{"compound": "CrAu2", "space_group": "I4/mmm", "system": "+2.4% strain along [001], no Poisson relaxation", "method": "DFT-PBEsol", "remark": "doubtful", "magnetocrystalline anisotropy (positive for an easy axis) [meV/atom]": 0.113, "magnetocrystalline anisotropy per volume (positive for an easy axis) [MJ/m³]": 1.096}
{"compound": "MnCo2Pd", "space_group": "P3m1", "method": "DFT-PBEsol", "remark": "doubtful", "magnetocrystalline anisotropy (positive for an easy axis) [meV/atom]": -0.195, "magnetocrystalline anisotropy per volume (positive for an easy axis) [MJ/m³]": -2.540}
{"compound": "CoAu7", "space_group": "I4/mmm", "method": "DFT-PBEsol", "remark": "not the ground state; doubtful", "magnetocrystalline anisotropy (positive for an easy axis) [meV/atom]": -0.022}
{"compound": "MnPtS2", "space_group": "R-3m", "method": "DFT-PBEsol", "remark": "doubtful", "magnetocrystalline anisotropy (positive for an easy axis) [meV/atom]": 0.040, "magnetocrystalline anisotropy per volume (positive for an easy axis) [MJ/m³]": 0.430}